Simulation summary

| compound | symmetry | case | theory | remark | result |
|---|---|---|---|---|---|
| monoclinic AgCdAlTe₃ (silver cadmium aluminum telluride) | Cm, No. 8 | ε_biax = +0.8% in the (001) plane | DFT-r2SCAN | - | calculated smallest direct gap 0.888 eV |
| Mn3GaVSe8 | R3m | - | DFT-PBEsol | doubtful | lattice constant a 7.136 Å; lattice constant c 16.86 Å; density 6.147 g/cm³; mean distance to the nearest neighbour 2.385 Å; shortest distance from Mn to its first shell of neighbours 2.376 Å; longest distance from Mn to its first shell of neighbours 2.861 Å |
| orthorhombic Zn₂CdTe₃ (zinc cadmium telluride) | Cmc2₁, No. 36 | - | MS-B86bl | - | calculated smallest direct gap 1.186 eV |
| hexagonal Ti₃Zr₃VBi₂ intermetallic | P6̄2m, No. 189 | - | SOGGA | - | volume 20 Å³/atom |